With r²SCAN on HSE06 geometries, we obtain for Hf on Al's site next to interstitial H in theta-Al2O3 (C2/m) (charge -1, spin 1/2, on the Al site with 6 O at a mean 1.93 Å, about Cs symmetry, nucleus: Hf with 1 H at 1.96 Å and 6 O at 2.03 to 2.30 Å, part of the defect and with the most spin) a Voronoi atomic spin population ρ of 0.347 electrons.

With PBEsol on HSE06 geometries, we obtain for the vacancy–N complex (V<sub>Ga</sub>–N<sub>P</sub>) in zinc-blende GaP (F-43m) (charge -1, spin 1, about C3v symmetry, nucleus: P with 3 Ga at 2.34 to 2.36 Å, with the most spin, mean of 3 alike) a Voronoi atomic spin population ρ of 0.375 electrons.

Calculations on Pd on Hf's site in monoclinic HfO2 (P21/c) (charge +1, spin 1/2, about C1 symmetry, nucleus: Hf with 7 O at 2.04 to 2.26 Å, 4.73 Å from the atom with the most spin) with DFT-HSE06 yield a Voronoi atomic spin population ρ of 0.001 electrons.

Calculations on a substitutional vanadium impurity at the Si site neighboring a Si-on-C antisite defect in 4H-SiC (4H polytype, charge 0, spin 1/2, on the quasi-cubic site of C and the quasi-cubic site of Si, about C1 symmetry, nucleus: V with 4 C at 1.90 to 2.40 Å and 2 Si at 2.28 to 2.61 Å, part of the defect and with the most spin) with r²SCAN on HSE06 geometries yield a Voronoi atomic spin population ρ of 0.894 electrons.

With DFT-HSE06, we obtain for the S–Ga complex (S<sub>Ge</sub>–Ga<sub>Ge</sub>) in diamond-cubic Ge (at the measured lattice, charge 0, spin 1/2, about C3v symmetry, nucleus: Ge with 3 Ge at 2.45 to 2.46 Å and 1 S at 2.48 Å, with the most spin, mean of 3 alike) (remark: the cell is far too small for this state; sensitive to the k-mesh) a Voronoi atomic spin population ρ of 0.118 electrons, a l = 0 projected spin population in the atom's PAW sphere of 0.015 electrons and a site-projected net spin of p character (PAW sphere) of 0.052 electrons.

With r²SCAN on HSE06 geometries, we obtain for the C–Mg complex (C<sub>i</sub>–Mg<sub>C</sub>) in diamond (C) (charge -1, spin 1/2, about Cs symmetry, nucleus: C with 4 C at 1.49 to 1.56 Å, 2.25 Å from the atom with the most spin, mean of 2 alike) a Voronoi atomic spin population ρ of 0.031 electrons.

With PBEsol on HSE06 geometries, we obtain for Tc on Si's site in α-quartz SiO2 (P3221) (charge -1, spin 2, about C2 symmetry, nucleus: Si with 4 O at 1.57 to 1.63 Å, 3.29 Å from the atom with the most spin, mean of 2 alike) a Voronoi atomic spin population ρ of 0.018 electrons.

Calculations on the Se–Al complex (Se<sub>Si</sub>–Al<sub>Si</sub>) in Si-I (charge 0, spin 1/2, about C3v symmetry, nucleus: Si with 4 Si at 2.36 Å, 3.7 Å from the atom with the most spin, mean of 6 alike) with DD-PBE0 on HSE06 geometries (remark: probably depends on the cell's size) yield a Voronoi atomic spin population ρ of 0.013 electrons.